compound & symmetry & system & method & remark & result \\
\hline
intermetallic Ru3IrNiAl5 & #99 & substitutional Pt on the Ni site (Pt_Ni), 1 out of 4 & optB88-vdW & - & N(E) within ~0.4 eV of E$_{F}$ 0.483 states/eV per atom \\
FeNiSnO4 (iron nickel tin oxide) & #74 & substitutional Cu on the Fe site (Cu_Fe), 1 out of 4 & r2SCAN+rVV10 & doubtful: the average over energy may be far from the value at the Fermi level itself, and can even change the other way & N(E) within ~0.4 eV of E$_{F}$ 0.304 states/eV per atom \\
Ca6Pd2Ge & P31m & neutral Ca-on-Pd antisite, 27-atom cell & DFT-PBEsol & - & N(E) within ~0.4 eV of E$_{F}$ 0.681 states/eV per atom \\
Zr$_{2}$Si$_{2}$TeSe & P4mm & - & LDA (VWN) & doubtful & N(E) within ~0.4 eV of E$_{F}$ 0.215 states/eV per atom \\
CaPd$_{12}$Sn$_{3}$ intermetallic & P4/mmm & Ga incorporated on the Sn sublattice (site 2 of 2), sublattice concentration 1/6 & DFT-HSE06 & - & N(E) within ~0.4 eV of E$_{F}$ 0.342 states/eV per atom \\
ZrIrSn intermetallic & P$\bar{6}$2c & Ga incorporated on the Sn sublattice, sublattice concentration 1/12 & rev-vdW-DF2 & - & N(E) within ~0.4 eV of E$_{F}$ 0.390 states/eV per atom \\
silver fluoride (Ag$_{5}$F$_{6}$) & C2/m & neutral Ag vacancy defect (site 2 of 3), 33-atom simulation cell & DFT-HSE06 & - & N(E) within ~0.4 eV of E$_{F}$ 0.283 states/eV per atom \\
Au$_{3}$SnBi$_{2}$ intermetallic & Fmmm & - & r2SCAN+SOC & - & N(E) within ~0.4 eV of E$_{F}$ 0.432 states/eV per atom \\
ScPt7 & Fm-3m & neutral Pt vacancy (next to 10 Pt and 2 Sc), 32-atom cell & DFT-r2SCAN & - & N(E) within ~0.4 eV of E$_{F}$ 0.885 states/eV per atom \\
TiIr$_{2}$Al$_{8}$ intermetallic & Immm & Pb incorporated on the Al sublattice (next to 7 Al, 3 Ir and 1 Ti), 4.17% Pb-doped & r2SCAN+SOC & doubtful: the average over energy may be far from the value at the Fermi level itself, and can even change the other way & N(E) within ~0.4 eV of E$_{F}$ 0.273 states/eV per atom \\
hafnium nickel silicide (Hf$_{2}$NiSi$_{2}$) & P4/mbm & - & DFT-PBEsol & - & N(E) within ~0.4 eV of E$_{F}$ 0.395 states/eV per atom; Voigt–Reuss–Hill shear modulus 98.91 GPa; aggregate Young's modulus Y (VRH) 248.8 GPa; C$_{11}$ 256.7 GPa; C$_{12}$ 120.7 GPa; C$_{13}$ 128.7 GPa \\
lanthanum gallium chloride (La$_{3}$Ga$_{4}$Cl) & I4/mcm & Se incorporated on the Cl sublattice, sublattice concentration 1/4 & DFT-HSE06 & - & N(E) within ~0.4 eV of E$_{F}$ 0.259 states/eV per atom \\